Simulation summary

According to r²SCAN+U, HfMoO4 (No. 12) has a density of 7.72 g/cm³ and an energy above competing phases of 56 meV/atom.
According to r²SCAN+rVV10, Mg5Pd5Sb (No. 25) has a density of 6.84 g/cm³, an energy above competing phases of 64 meV/atom, a cohesive energy of 3.72 eV/atom and a states at Fermi level of 0.36 per eV per atom.